Calculated properties

| Crystal | Space group | System | Functional | Remark | Result |
|---|---|---|---|---|---|
| rhombohedral LaAlO3 | - | Ti_Al defect | r2SCAN with HSE06 band edges | a further charge may be stable; this method missed its lab check | highest thermodynamically stable charge state 1 e |
| non-crystalline SiOCN with 11 atom % H (represented by Si40O40N18C10H14) | - | reaction Si-C + HBr → Si-Br + H-C of one molecule with one Si-C bond, at a single typical bond 1.86 Å long, where the attacked Si has 2 Si–O, 1 Si–N and 1 Si–C bonds and the leaving C has 2 C–H and 2 C–Si bonds, the reacting one at 109°, 110° and 112° to the others | transition-state theory on r2SCAN+rVV10 | not checked against measurements; the glass is a bond-switching model; may be several orders of magnitude too high; the highest of 2 saddles; a higher saddle may lie on the way; no tunnelling or back reaction | decadic logarithm of the rate coefficient in s⁻¹ for a molecule in the site neighbouring the bond at 25 °C -21.7; log10 per-bond rate (s⁻¹, equilibrated with 1 bar of gas, 25 °C) -21.7 |
| Si3N4 on the polar planes of Al0.25Ga0.75N | - | Al atom (bonded to 3 N at 1.76 to 1.89 Å; 2.2 Å from the defect's centre; 1.1 Å into the Al0.25Ga0.75N from the interface at the N face (000-1) of Al0.25Ga0.75N) at an N vacancy (charge +1; 3.3 Å into the Al0.25Ga0.75N from the interface at the N face (000-1) of Al0.25Ga0.75N) in a stack | r2SCAN ΔSCF on HSE06 geometries | atoms' shifts narrowly missed their lab check; one small model of the interface; the frozen core made Al's shifts 12% off in test molecules | ΔBE(Al 2p) vs. the interior average of defect-free Al0.25Ga0.75N 0.90 eV |
| Co(0001)-mediated cleavage BH2N(C(CH3)(NCH(CH3)2))(CH(CH3)2)_ads → iPr-amd_ads + BH2_ads | - | iPr-amd: N,N'-diisopropylacetamidinate | rev-vdW-DF2 | this method missed its lab check; a lower, chelated state may have been missed | intrinsic activation energy of the surface step, from the adsorbed reactant 1.00 eV |
| single Co adatom at a close-packed step on vicinal Mo(110) | - | - | PBEsol | the same calculation in r2SCAN+rVV10 missed its lab check on barriers; functionals disagree on its spin | hopping activation energy on the upper side of the step, on the terrace 0.567 eV; hopping activation energy along the base of the step 0.591 eV; interlayer hopping barrier E_a, upper step edge → lower terrace 1.098 eV; ESB for a descending hop (descent transition state relative to terrace transition state) 0.779 eV; step-edge exchange barrier for downward transport, referenced to the adatom at the upper edge 0.875 eV; Ehrlich–Schwoebel barrier for exchange (step-descent saddle energy minus terrace saddle energy) 0.556 eV |
| excess Ir atom dissolved in methylated organosilicate (SiCOH), one –CH3 per Si | - | charge state +1, averaged over cells | r2SCAN | not checked against measurements; the glass is a bond-switching model; a saddle is unconfirmed; a lower path may be missing | diffusion barrier for 10 Å of travel starting at the global-minimum site 2.64 eV |
| bare Ir(111) | - | band of the bend of IrH bonded to 9 Ir (the lower in wavenumber of 2 such; one mode per cell) at the reacting site before the step Br* + H* → HBr (earlier: HBr dissociates at a bond to H), 1.0 nm² cell | PBEsol | not checked against measurements | infrared intensity per cell for polarization perpendicular to the surface 0.0 km/mol |
| amorphous indium gallium oxide with an atomic In:Ga ratio of 1:1 | - | In atom (neighbours O at 2.06, 2.08, 2.15, 2.24, 2.40 and 2.56 Å; nearest metal Ga at 3.06 Å; 5.25 Å from the defect) at an O vacancy holding one H (charge 0; as H on metal; the missing O was bonded to 3 In and 1 Ga; nearest metals Ga at 2.1 Å, In at 2.5 Å, In at 2.7 Å, In at 3.2 Å and In at 3.2 Å) | LAK on r2SCAN geometries | a learned potential made the glass; this form is never the stable one in HSE06 | s-channel spin population in the atom's projector augmented-wave sphere 0.001 electrons; p-orbital spin population in the atom's PAW sphere 0.001 electrons; d component of the site-projected spin magnetisation (PAW sphere) 0.001 electrons |
| amorphous InGaZnO4 with 6.9 OH groups/nm² | - | surface Ga atom (bonded to 3 O, and to N of the adsorbate; 1.3 Å below the adsorbate-free surface's top heavy atom) beside the adsorbed product of the step O-Sn(iPr)(NMe2)2* + H2O → O-Sn(iPr)(NMe2)(OH)* + HNMe2 (earlier: Sn(iPr)(NMe2)3 binds at O-H and loses NMe2 as HNMe2), at a coverage of 0.86/nm² | HSE06 ΔSCF on r2SCAN+rVV10 geometries | its lab check passed, but had no case like this; one small patch, and a learned potential made the glass; the surface is metastable, as it has a lower form; its calibration, in a metal, may not carry over; the product may have lower forms | Ga 2p3/2 binding energy (referenced to the vacuum level of the adsorbate-free surface, calibrated to one measured line) 1122.28 eV |
| bilayer of HfSSe (Se-Hf-S from the bottom) on HfSSe (S-Hf-Se from the bottom) sliding from AbC AcB to AbC BaC stacking | - | stacking sequence read from the bottom up, capital letters denote anions | rev-vdW-DF2 | not checked against measurements; sensitive to the choice of valence shells | binding energy between the layers 18.66 meV/Å²; interlayer sliding barrier 13.49 meV per unit cell; lateral sliding barrier divided by the in-plane cell area 1.154 meV/Å²; interlayer shear strength 273 MPa |
| Si(100)-(2×1), with one NH2 and one H on each dimer, and every NH2 on the same side of the row | - | surface Si atom (bonded to 2 Si, and to F and N of the adsorbate; 3.0 Å below the adsorbate-free surface's top heavy atom) beside reacted NF3 (split into N (on Si) and 3 × F (on Si)), coverage 0.85 per nm² | r2SCAN+rVV10 | other products may be lower | length of the shortest silicon–silicon bond 2.33 Å; longest Si-Si bond distance 2.38 Å; surface–adsorbate Si–F bond length 1.63 Å; surface–adsorbate Si–N bond length 1.73 Å |
| w-AlN | - | B_Al–C_N pair, charge +2, spin 1/2, about Cs symmetry, nucleus: Al with 3 N at 1.85 to 1.89 Å and 1 C at 2.33 Å, 2.33 Å from the atom with the most spin, mean of 2 alike | r2SCAN on HSE06 geometries | - | aluminum-27 nuclear quadrupole coupling eQV_zz/h 15.0 MHz; local spin population from Voronoi analysis 0.042 electrons |
| cubic SrTiO3 (Pm-3m) containing 1.0×10²¹ cm⁻³ substitutional Nb on Ti sites (6.25% site fraction) | - | neutral dopants on a regular lattice, r2SCAN cell of the dopant-free crystal, SOC off | HSE06 on r2SCAN geometries | not checked against measurements; forms that distort the whole host were lower | Ω_cell × rms electron–dopant matrix element M_kk′ for k and k′ 0.80 Å⁻¹ apart at 0.09 eV from the band edge 34 eV Å³ |
| TDMAH/IrO2(110) (clean surface) | - | coverage 0.83 per nm², reacted: split into HfC8H23N4 (on Ir and O) and H (on Ir), 1 C-H bond opened | vdW-DF2 | the thin slab distorts | closest bonding distance of adsorbate Hf to surface O 2.18 Å |
| amorphous mixed oxide of indium, gallium and zinc in the atomic proportions 2:3:1 | - | 12 non-hydroxyl O atoms (those within 4 Å of the defect) at interstitial H (charge +1; as a hydroxyl; nearest metals Zn at 2.5 Å, In at 2.7 Å, Zn at 2.7 Å, In at 2.8 Å and Ga at 3.1 Å) | r2SCAN | not checked against measurements; a learned potential made the glass; includes a lasting rearrangement of the glass; without the cell's charged background, about 0.2 eV higher per unit of positive charge | mean initial-state O 1s core-level shift (CLS) in binding energy vs. the same atoms without the defect 0.06 eV |
| rhodium (100) surface with adsorbed Al(CH3) | - | 1.16 nm² of surface per periodic cell | optB88-vdW//rev-vdW-DF2 | not checked against measurements; lies above a mixture of thinner and denser layers in rev-vdW-DF2 | mean energy of formation per adsorbate from Al(s), CH4(g) and H2(g) at 3.4 per nm² -1.97 eV; mean energy of formation per adsorbate from Al(s), CH4(g) and H2(g) at 5.2 per nm² -2.00 eV |
| α-Al2O3 | R-3c | C_Al–v_Al pair, charge 0, spin 1, about C1 symmetry, nucleus: Al with 6 O at 1.81 to 2.05 Å, 10.75 Å from the atom with the most spin | PBEsol on HSE06 geometries | the ground state is unsure; the isotropic part lacks core polarization | isotropic ²⁷Al HFCC -7.79 MHz; axial part b of the aluminum-27 hyperfine interaction (A∥ = A_iso + 2b) 0.20 MHz |
| amorphous mixed oxide of indium, gallium and zinc in the atomic proportions 2:1:3 | - | Ga atom (bonded to 4 O; to 5 O without the defect; 2.61 Å from the defect) at interstitial H (charge -1; as a hydroxyl; nearest metals Zn at 2.4 Å, Ga at 2.5 Å, Ga at 2.5 Å, Ga at 2.6 Å and Zn at 3.3 Å) | HSE06 on r2SCAN geometries | such values missed their lab check; a learned potential made the glass; metals trap two of the electrons, and in HSE06 such forms are almost never as stable as charge +1; includes a lasting rearrangement of the glass | gallium-71 quadrupolar coupling C_Q -12.1 MHz |
| monoclinic HfO2 | - | F_O–In_Hf pair, charge -2, on the O site with 3 Hf at 2.04 to 2.14 Å, atom: In with 4 O at 2.13 to 2.70 Å, part of the defect | r2SCAN ΔSCF | such values missed their lab check, which had only other elements | In 3d core-level shift with respect to In_Hf in the -1 charge state -0.55 eV; In 3d initial-state CLS vs. In_Hf (q = -1) -0.08 eV; final-state contribution to the In 3d core-level shift relative to In on the Hf site in charge state -1 -0.47 eV |
| wurtzite GaN | - | Fe_i defect, spin-polarized, total moment 5 μB at charge state +3 and 4 μB at charge state +2 | r2SCAN | one charge would lose its carrier to a band; such energies were too low in their lab check | vertical emission energy for radiative electron capture at charge state +3 1.96 eV; vertical optical transition energy for hole ionization at q = +3 0.40 eV |
| Si-substituted BAs (F-43m, As-site dopant fraction 3.12%, dopant concentration 1.1×10²¹ cm⁻³) | - | neutral dopants on a regular lattice, r2SCAN cell of the dopant-free crystal, SOC off | TASK on r2SCAN geometries | the same calculation in HSE06 missed its lab check | optical effective mass m*_opt (undoped host, rigid bands, same hole concentration) 0.311 m0; unscreened intraband plasma energy ħω_p of the dopant-free host with the Fermi level rigidly shifted to the same hole density 2.25 eV |
| adsorbate-free Ge(100) with buckled Ge-Ge dimers in a p(2×2) arrangement | - | Zr atom (bonded to 4 N, and to 2 Ge of the surface) of intact adsorbed Zr(NMe2)4, at a coverage of 0.78/nm² | r2SCAN+rVV10 | - | shortest Zr-N bond distance 2.05 Å; max. Zr-N bond distance 2.37 Å; shortest Zr–Ge bond length to the surface 3.11 Å; length of the longest bond from zirconium to surface germanium 3.12 Å; height relative to the topmost heavy atom of the surface before adsorption 1.9 Å |
| HfZrO4 | Pc | Ga_Hf–Ga_Hf pair, polar orthorhombic phase, Hf and Zr in alternate (001) planes, charge -1, spin 1/2, about C1 symmetry, nucleus: Ga with 4 O at 1.90 to 1.97 Å, part of the defect, 2.7 Å from the atom with the most spin | DD-PBE0 on HSE06 geometries | this charge is never the stable one; the isotropic part lacks core polarization | ⁶⁹Ga isotropic hyperfine coupling -18.7 MHz; b(⁶⁹Ga) (axial hf term, A∥ = a + 2b) 0.46 MHz |
| bare Cu2O(111) | - | Si atom (in C3H7Cl2Si; bonded to C and 2 Cl, and to O of the surface) of reacted Si(nPr)Cl3 (split into C3H7Cl2Si (on Cu and O) and Cl (on Cu)), coverage 0.81 per nm² | PBEsol ΔSCF on r2SCAN+rVV10 geometries | its lab check passed, but had no case like this; another termination may be more stable; the surface is metastable, as it has a lower form; includes a rearrangement of the slab; other products may be lower; less sure, as electrons probably drifted into a level that the hole pulls down | Si 2p3/2 binding energy (referenced to the vacuum level of the adsorbate-free surface, calibrated to one measured line) 107.67 eV |